Computed values

formula & symmetry & case & method & remark & result \\
\hline
amorphous indium gallium zinc oxide with an atomic ratio of In:Ga:Zn = 5:1:6 & - & In atom (bonded to 6 O; to 5 O without the defect; 2.67 Å from the defect) at interstitial H (charge +1; as a hydroxyl; nearest metals In at 2.5 Å, In at 2.7 Å, In at 2.7 Å, Zn at 2.8 Å and Zn at 3.0 Å) & HSE06 on r2SCAN geometries & such values missed their lab check, which had only other elements; a learned potential made the glass; the sign means little, as η is near 1 & quadrupole coupling C_Q of ¹¹⁵In -170 MHz \\
gas-phase reaction TaF5 + SiH4 → TaHF4 + SiH3F & - & - & ωB97M-V//PBE0-D3(BJ) in PySCF & not checked against measurements & reaction enthalpy at 298 K 51.2 kJ/mol \\
GaN(101̄0) clean surface & - & reaction B(C2H5)3(g) → B(C2H5)2* + C2H5* (dissociative adsorption; B(C2H5)2 goes to the N atom and C2H5 to the Ga atom) at two top atoms that surface each other across a trough (bare Ga and bare N), surface supercell of 1.32 nm² & r2SCAN+rVV10 & not checked against measurements & adsorption energy before reaction (negative if bound) -1.65 eV; reaction energy (from the separated reactants to the product) -1.88 eV \\
the gas-phase ligand exchange Pt(CH3)3Cp + BH3 → PtH(CH3)2Cp + BH2CH3 & - & - & PW6B95-D3(BJ)//ωB97X-D3(BJ) & not checked against measurements & reaction enthalpy at 298 K -70.4 kJ/mol \\
H⁺ release from [Ru(NH₃)₄(H₂O)₂]³⁺ to form [Ru(NH₃)₄(OH)(H₂O)]²⁺ in aqueous solution & - & - & PBE0-D3(BJ)/SMD//B3LYP-D4 with no outer waters and a literature proton hydration energy & the same calculation in ωB97M-V/SMD missed its lab check; the method's mean absolute error on like measurements is 4.1 log units & pKa at 25 °C 0.6 \\
a shorted capacitor of wurtzite AlN (0001) between W(111) electrodes & - & 8 cation planes thick, bcc W strained to fit the film, abrupt single-domain model & PBEsol on r2SCAN+rVV10 geometries & the same calculation in r2SCAN+rVV10 missed its lab check; includes any change in the interface's bonding & change in the electron barrier on polarization switching (pointing away from the electrode minus toward it) 0.19 eV \\
the gas-phase dissociative electron attachment e⁻ + CrO2Cl2 → CrO2Cl + Cl⁻ & - & - & ωB97M-V//ωB97X-D3(BJ) & not checked against measurements; unsure, as CCSD(T) disagrees; the double hybrid and the other functionals disagree & thermochemical threshold energy at 0 K -0.85 eV \\
the gas-phase dissociative ionization e⁻ + RuHCl → RuH + Cl⁺ + 2 e⁻ & - & - & CCSD(T)//ωB97X-D3(BJ) & not checked against measurements; a ground state's spin is unsure & thermochemical threshold energy at 0 K 16.44 eV \\
single Cu atom adsorbed on the pristine β-Si₃N₄(0001) surface & - & - & r2SCAN+rVV10 & this method missed its lab check on metal adatoms; the surface is metastable, as it has a lower form & adsorption energy from the free atom (negative if bound) -3.677 eV \\
Σ37 (610)[001] symmetric tilt grain boundary in diamond-cubic Si & - & - & r2SCAN meta-GGA & not checked against measurements & grain boundary energy 0.746 J/m²; excess volume per area 0.26 Å \\
reaction of adsorbed H₂ with adsorbed O to give adsorbed OH and adsorbed H on the Si-terminated (112) surface of tetragonal MoSi₂ & - & - & r2SCAN+rVV10//rev-vdW-DF2 & not checked against measurements & reaction energy (each species adsorbed separately) -1.14 eV \\
In₂O₃ in the amorphous phase & - & 14 non-hydroxyl O atoms (those within 4 Å of the defect) at interstitial H (charge -1; as a hydroxyl; nearest metals In at 2.9 Å, In at 2.9 Å, In at 2.9 Å, In at 3.0 Å and In at 3.0 Å) & r2SCAN meta-GGA & not checked against measurements; a learned potential made the glass; it may ionize in a larger cell; metals trap two of the electrons, and in HSE06 such forms are almost never as stable as charge +1; includes a lasting rearrangement of the glass; without the cell's charged background, about 0.2 eV higher per unit of positive charge & mean initial-state O 1s binding-energy shift (relative to the same atoms without the defect) 0.04 eV \\
hexagonal NbSi₂ & P6₂22, hexagonal & Si self-interstitial & GGA-PBEsol & the same calculation in r2SCAN missed its lab check on diffusion in compounds & migration barrier (in the basal plane) 0.46 eV; activation energy of diffusion, formation plus migration (in the basal plane, stoichiometric crystal at 300 °C) 3.87 eV; migration barrier (along c) 0.46 eV; activation energy of diffusion, formation plus migration (along c, stoichiometric crystal at 300 °C) 3.87 eV \\
model native oxide of Mo: a-MoO₃, 4.1 OH nm⁻² & - & reaction Hf(NMe2)4 → Hf(NMe2)3* + NMe2* (Hf(NMe2)4 = tetrakis(dimethylamido)hafnium) at a full inhibitor layer of ethanol (bound by EtOH + OH* → C2H5O* + H2O; 3.4 per nm²), less one molecule per cell,, supercell area of 1.46 nm² & optB88-vdW//r2SCAN+rVV10 & not checked against measurements; from a constrained structure, not a true saddle; one patch of a glass that a learned potential made & transition-state energy (relative to the separated reactants) -1.89 eV; shift of the transition-state energy by the inhibitor (inhibited less uninhibited surface, each at its best site) -0.52 eV \\
the gas-phase dissociation CrO2I2⁻ → CrOI2⁻ + O & - & - & ωB97M-V//ωB97X-D3(BJ) & not checked against measurements; unsure, as CCSD(T) disagrees; the double hybrid and the other functionals disagree & dissociation energy at 0 K 4.46 eV \\
nickel–lutetium neutral-atom pair in isolation & - & lowest state identified, spin-unrestricted SCF & scalar-relativistic r2SCAN & - & expectation value of S² (1.3 Å apart) 0.88; expectation value of S² (1.4 Å apart) 0.76; expectation value of S² (1.5 Å apart) 0.76; expectation value of S² (1.6 Å apart) 0.77; expectation value of S² (1.8 Å apart) 0.77; expectation value of S² (2 Å apart) 0.78 \\
a shorted capacitor of polar (Pca21) ZrO2 (001) between LaO-ended LaNiO3(001) electrodes & - & 8 cation planes thick, cubic perovskite LaNiO3 strained to fit the film, abrupt single-domain model, polarization counted from cubic fluorite & r2SCAN+rVV10 & not checked against measurements & mean out-of-plane polar cation-anion offset in the bulk 0.29 Å \\
gaseous Te2 & - & name: ditellurium & ωB97M-V//ωB97X-D3(BJ) & - & Te 5p share of the extra electron's orbital in the relaxed anion 99 %; root-mean-square radius of the extra electron's orbital in the relaxed anion 2.2 Å \\
elementary step SiCl₃I* → SiCl₂I* + Cl* on the Si-terminated (011) surface of PtSi (axes b < a < c) & - & - & harmonic transition-state theory on RPBE//rev-vdW-DF2 & further bonds break past the saddle & log10 of the backward rate constant in s⁻¹ (300 °C, per site at unit coverages) -4.9; log10 of the reaction probability per collision from the gas (300 °C) -11.8 \\
O vacancy in a-InGaZnO₄ & - & EF at CBM, ½O₂ as reference state, 168-atom structure no. 2 & DD-PBE0 & a learned potential made the glass; not checked against measurements & lowest formation energy plus long-range migration barrier (charge +2) 4.30 eV \\
amorphous indium gallium zinc oxide with an atomic ratio of In:Ga:Zn = 2:1:2 & - & O atom (bonded to 2 In, 1 Ga and 1 Zn; 2.67 Å from the defect) at an O vacancy holding one H (charge -1; as H on metal; the missing O was bonded to 3 In; nearest metals In at 2.1 Å, In at 2.1 Å, In at 2.2 Å, Ga at 3.3 Å and In at 3.3 Å) & HSE06 on r2SCAN geometries & such values missed their lab check; a learned potential made the glass; metals trap two of the electrons, and in HSE06 such forms are almost never as stable as charge +1 & quadrupole coupling C_Q of ¹⁷O -2.92 MHz \\
amorphous InZnO_x (In/Zn = 1/2) & - & O atom (bonded to 3 In and 1 Zn; 3.39 Å from the defect) at an O vacancy holding two H (charge 0; as two H on metals; the missing O was bonded to 4 In; nearest metals In at 2.3 Å, In at 2.6 Å, In at 2.6 Å, In at 2.8 Å and Zn at 3.0 Å) & LAK on r2SCAN geometries & such values missed their lab check; a learned potential made the glass & quadrupole coupling C_Q of ¹⁷O 2.12 MHz \\
N in place of O in the a-SiO₂ stack between TaN(001) electrodes, with an added 4.0 O/nm² & - & 2.3 Å from the outermost atomic plane of the electrode at interface 1, coordinated by 1 Si and 1 Ta, 8.0×10¹³ cm⁻² & GGA-PBEsol & one site in one model; only its sign was checked against measurements & shift of the electron barrier (positive if the effective work function rises) -0.02 eV \\
zinc-blende SiGe & F4̄3m, cubic & Ge vacancy adjacent to a Si vacancy, an ordered alloy, charge -1, spin 1/2, about C1 symmetry, nucleus: Ge with 4 Si at 2.41 to 2.60 Å, 5.32 Å from the atom with the most spin & PBEsol on HSE06 geometries & the ground state is unsure; sensitive to the k-mesh & net spin on the atom (in its Voronoi cell) 0.034 electrons \\